DFT results

BeHgS2 [R3m]
functional: revPBE+D3(BJ)
volume: 19 Å3/atom

TiGeO4 [Cmmm], at 2.5 GPa
functional: rigid-ion Morse (force field)
volume: 10 Å3/atom

Ge2Mo [Pnma], +1% uniaxial strain parallel to [001]
functional: r²SCAN
first-shell Ge bond distance (max.): 3.098 Å
mean transverse normal strain: -0.227 %

CoFe2Ga [Fm-3m]
functional: PBEsol
total magnetic moment per atom: 1.4 μB per atom
measured: saturation moment per atom = 1.27 μB (L2_1)

rhombohedral BaO3Ti, +1.6% [0001] uniaxial strain, lateral dimensions fixed
functional: PBEsol
remark: doubtful
harmonic mean of the directional hole effective masses: 1.182 m₀

Pb8SSe4Te3 [Pm]
functional: r²SCAN+rVV10
formation enthalpy: -0.6 eV per atom

ZrTiN2 [P-6m2]
functional: PBE
ρ: 6.213 g cm⁻³
nearest-neighbor distance averaged over all atoms: 2.219 Å
cell parameter a: 3.028 Å
c lattice constant: 5.624 Å
⟨d_NN⟩ (Ti site, 6-fold coordination): 2.194 Å

O6Pb2SnZr [P4mm]
functional: LDA
harmonic mean of the directional hole effective masses: 1.065 m₀

ordered AlAs0.5Sb0.5 [P-4m2], (001) biaxial strain, ε_∥ = +3%, ε_⊥ = 0
functional: PBEsol0
calculated bandgap energy: 1.9 eV

Hg6STe5 [P-4m2]
functional: Stillinger-Weber (force field)
polycrystalline shear modulus in the Voigt-Reuss-Hill approximation: 15.36 GPa
Hill-averaged Young's modulus: 41.43 GPa
elastic stiffness c11: 68.18 GPa
elastic stiffness c12: 30.96 GPa
elastic stiffness c13: 38.09 GPa
elastic stiffness c33: 60.57 GPa

MgMn4O9 [P4/n]
functional: PBE+U
total magnetic moment per atom: 0.9 μB per atom

CsCl-type HgLa [Pm-3m]
functional: PET-OMAD-S (machine-learned potential)
formation enthalpy: -0.7 eV per atom

ordered Ge0.25Si0.75O2 [P3m1]
functional: BLYP
calculated bandgap energy: 4.8 eV

HfN3TiZr [I4mm]
functional: PBE
remark: doubtful: it includes the strain energy of another functional's geometry
formation enthalpy: -1.8 eV per atom

ordered Si0.5Ge0.5 [Pmma], ε_biax = +0.5% in the (001) plane
functional: GFN1-xTB (tight binding)
volume: 23 Å3/atom

B1 CeSb
functional: TPSS
remark: doubtful: the cell isn't fully relaxed
volume: 33 Å3/atom